When (cyclopentadienyl)trimethoxohafnium adsorbed on a full inhibitor layer of acetic acid (bound by AcOH + NH2* → C2H3O2* + NH3; 4.3 per nm²), less one molecule per cell, on a-Si₃N₄ surface bearing 4.3 NH₂ groups and 4.3 NH groups per nm² (surface cell area 1.16 nm²) is calculated with HSE06-D3(BJ)//r2SCAN+rVV10 (remark: not checked against measurements; one patch of a glass that a learned potential made; the slab has a lower form), the molecular adsorption energy (negative if bound) is -1.01 eV.

We ran r2SCAN+rVV10 on tricarbonyl(trimethylenemethane)ruthenium adsorbed on a full inhibitor layer of methanesulfonic acid (bound by MeSO3H + OH* → CH3SO3* + H2O; 3.4 per nm²) on a-SiO₂ (4.1 OH/nm²) (surface cell area 1.45 nm²) (remark: not checked against measurements; one patch of a glass that a learned potential made; the slab has a lower form) and found that its molecular adsorption energy (negative if bound) is -0.67 eV.